Compound; Space group; System; Theory; Result
La3FeAl2O9; P4/mmm; (001)-plane biaxial strain: -3%, cell clamped out of plane; DFT-PBEsol; "mean density of states in a window of roughly ±0.4 eV centred on EF 0.155 states/eV per atom; spin polarization ratio near the Fermi energy -51.40 %; avg. in-plane stress (+ = tension) -18.10 GPa"
ordered Ga0.5Al0.5As0.5Sb0.5; R3m; (0001) in-plane biaxial strain of +1%; DFT (r2SCAN); calculated lowest direct bandgap 0.674 eV
Zn6S5Se; P3m1; -; DFT-PBE; average volume per atom 21.1 Å^3/atom
BaSnGe3O9; P-6c2; 8 GPa; HSE06@PBE; calculated lowest direct bandgap 5.349 eV